Computed values

1. Li2RhF6 (P4_2/mnm): r2SCAN formation energy relative to the convex hull 0.0 meV atom⁻¹, atomisation energy per atom 3.97 eV/atom, density 3.99 g/cm^3
2. Gd5Mo2O12 (P1): r2SCAN+U and HSE06 high-frequency dielectric constant 4.60, ε_ion 12.1, refractive index n 2.14, Δn 0.320, sub-bandgap reflectance 0.133, electronic polarisability 34.1 Å³ per formula unit
3. CaPtSi3 (I4mm), electrons: r2SCAN + SOC (remark: The undoped crystal's own electrons and holes change the coefficient by 10 μV/K or more up to 10²¹ per cm³ at 300 K, up to 10²¹ at 600 K and up to 10²¹ at 900 K, and the second set's often at heavier doping and lower temperature too. Those values hang on the overlap, and on giving electrons and holes the same relaxation time) Seebeck coefficient at 900 K and a carrier concentration of 1e+18 cm⁻³ -4 μV K⁻¹, Seebeck coefficient at 900 K and a carrier concentration of 1e+19 cm⁻³ -4 μV K⁻¹, Seebeck coefficient at 900 K and a carrier concentration of 1e+20 cm⁻³ -4 μV K⁻¹, Seebeck coefficient at 900 K and a carrier concentration of 1e+21 cm⁻³ -4 μV K⁻¹
4. CuTaO3 (C2/m), at 600 K: r2SCAN lattice thermal conductivity 1.6 W m⁻¹ K⁻¹, lattice thermal conductivity κl in the absence of isotopic disorder 1.6 W m⁻¹ K⁻¹, lattice thermal conductivity κL for 100 nm grains 1.4 W m⁻¹ K⁻¹, lattice thermal diffusivity 0.58 mm²/s, isochoric heat capacity per unit volume 2.79 MJ/(m³ K), heat-capacity-weighted anharmonic phonon linewidth as a percentage of frequency 7.4